With r2SCAN on HSE06 geometries, we obtain for Ga on As's site next to S on As's site in zinc-blende GaAs (F-43m) (charge +1, spin 1, about Cs symmetry, nucleus: As with 4 Ga at 2.45 to 2.47 Å, 4.01 Å from the atom with the most spin, mean of 2 alike) (remark: the ground state is unsure; the isotropic part lacks core polarization; in a test radical the isotropic part was over 25% off the all-electron value) an isotropic ⁷⁵As hyperfine coupling a of 19.9 MHz and an axial ⁷⁵As hyperfine coupling b (A∥ = a + 2b) of 11.8 MHz.